Calculated properties

Crystal  Space group  System  Functional  Remark  Result
Co2Ni7  P-31m, #162  -  EAM (force field)  -  lowest optical phonon frequency at Γ (imaginary shown as negative) 121.1 cm^-1
cesium hexachlorotantalate (CsTaCl6)  F-43m, #216  -  DFT-PBEsol  doubtful  hole effective mass (harmonic mean over directions) 2.243 mₑ
TiCo4Al3  I4/mmm, #139  at 9 GPa  PBEsol+DMFT  -  calculated E_g 0.00 eV
Ba4Mg3Cd  P4/mmm, #123  -  AM05  -  average volume per atom 38.9 Å³/atom
Hf3PbO  Cmcm, #63  -3% biaxial strain in the (010) plane  DFT-r2SCAN  -  calculated E_g 0.00 eV
GaBi  I4/m  -  DFT-r2SCAN  -  average volume per atom 26.1 Å³/atom
Ta4SeS11  Pm, #6  -1% biaxial strain in the (010) plane  SG4  doubtful: the gap is so narrow that the bands may be crossed or inverted  calculated lowest direct bandgap 0.228 eV
Hf3WCo2Ge3  Amm2  -  HISS  -  average volume per atom 15.5 Å³/atom
RbPrCdSe3  Cmcm, #63  -  MACE-MPA-0 (machine-learned potential)  -  average volume per atom 32.5 Å³/atom
HfTiZr2O2  Cm, #8  -  DFT-r2SCAN  -  electronic density of states near the Fermi level (within about 0.4 eV) 0.329 states/eV per atom; energy measured from that of the Pm ordering with an unlike-pair fraction of 46% -4.112 meV atom⁻¹
Hf2VS6  R-3, #148  +3% biaxial strain in the (0001) plane, other dimensions held  rev-vdW-DF2  -  calculated E_g 0.00 eV
SrCaAu2Si2  P-3m1, #164  -  PET-OMat-S (machine-learned potential)  -  lowest optical phonon frequency at Γ (imaginary shown as negative) 50.24 cm^-1
BaNb6O16  Amm2, #38  -  DFT-PBEsol  -  average volume per atom 13.0 Å³/atom
Sn5Ge10Si  P3m1, #156  -  DFT-r2SCAN  -  average volume per atom 26.3 Å³/atom
TiAu4  I4/m, #87  +2% biaxial strain in the (001) plane  HSEsol  -  calculated E_g 0.00 eV
WMoIr2Co4  Amm2  -0.5% biaxial strain in the (001) plane  DFT-PBEsol  -  length of lattice vector a 4.120 Å; cell length b 5.236 Å; unit-cell edge length c 9.096 Å; theoretical density 15.23 g/cm^3; mean NN distance 2.535 Å; minimum distance from Ir to its nearest neighbors 2.549 Å